DFT results

B2GP-PLYP-D3(BJ)//ωB97X-D3(BJ) run on the gas-phase dissociation Ti(NEt2) → Ti + NEt2 (remark: not checked against measurements; a ground state's spin is unsure; an electronic state is unsure) finished: bond dissociation energy at 0 K = 2.73 eV
B2GP-PLYP-D3(BJ)//ωB97X-D3(BJ) run on SnF₂(NH₂) → SnF(NH₂) + F (gas phase) (remark: not checked against measurements) finished: bond dissociation energy at 0 K = 2.83 eV
r²SCAN-D4//ωB97X-D3(BJ) run on gas-phase dissociation WMe6 → WMe5 + CH3 (remark: not checked against measurements) finished: bond dissociation energy at 0 K = 1.37 eV
ωB97M-V//ωB97X-D3(BJ) run on gas-phase dissociation ZrPhCl3 → ZrCl3 + Ph (remark: not checked against measurements) finished: bond dissociation energy at 0 K = 3.41 eV
PBE0-D3(BJ)//ωB97X-D3(BJ) run on gas-phase dissociation AsH2(NMe2) → AsH(NMe2) + H (remark: not checked against measurements) finished: bond dissociation energy at 0 K = 2.73 eV
B2GP-PLYP-D3(BJ)//ωB97X-D3(BJ) run on gas-phase dissociation SiCpF2 → SiCpF + F (remark: not checked against measurements) finished: bond dissociation energy at 0 K = 4.33 eV
B2GP-PLYP-D3(BJ)//ωB97X-D3(BJ) run on the gas-phase dissociation TaF2 → TaF + F (remark: not checked against measurements; a ground state's spin is unsure; spin-contaminated) finished: bond dissociation energy at 0 K = 6.61 eV
r²SCAN-D4//ωB97X-D3(BJ) run on gas-phase dissociation AlMe3(py) → AlMe2(py) + CH3, py: pyridine (remark: not checked against measurements) finished: bond dissociation energy at 0 K = 2.82 eV